- rhombohedral SnSb2Br2 (R-3m, no. 166): r2SCAN computed Kane energy E_P of the lowest direct interband transition 0.98 eV, computed offset of the absorption edge above E_g 0.60 eV
- cubic Sn2K2O3: r2SCAN+rVV10 ρ_calc 4.26 g/cc, E_compound − E_competing phases -50 meV per atom, E_coh 4.11 eV per atom; vs experimental value: Sn2K2O3 (rhombohedral, R-3m): density 3.98 g/cm³
- WPO4N (Pmc21): r2SCAN heat of formation -1.84 eV per atom
- monoclinic CrHo2O6 (P21/m, no. 11), no spin: r2SCAN ρ_calc 6.75 g/cc
- tetragonal BiTl (P4/mmm, no. 123): r2SCAN+rVV10 net magnetization 0.00 μB/atom
- orthorhombic AuMgCa (Pnma, no. 62): r2SCAN, from the optical spectrum plasma frequency of the Drude term 4.59 eV
- tetragonal Mo2ThSi2C (P4/mmm, no. 123): r2SCAN spectral width of the hyperbolic region 0.00 eV, chroma C* 8, lightness L* 76, a* 7, CIE 1976 colour parameter b* 4, minimum plasma energy over polarizations 3.81 eV
- monoclinic Hg2As3Br (C2/c, no. 15): r2SCAN+rVV10 computed Kane energy E_P of the lowest direct interband transition 2.29 eV
- rhombohedral SnCd6Ta2C (R-3m, no. 166): PBEsol cell volume per atom 19.2 Å³ per atom
- orthorhombic GeF2 (germanium difluoride) (C2221, no. 20), no spin: r2SCAN computed smallest direct band-gap energy E_g,dir 4.56 eV
- monoclinic TeO2 (tellurium dioxide) (P21/c, no. 14): PBEsol ρ_calc 5.77 g/cc; vs experimental value: TeO2 (P41212): density 5.9 g/cm³
- hexagonal CoDy2As2 (P63/mmc, no. 194): r2SCAN cell volume per atom 20.4 Å³ per atom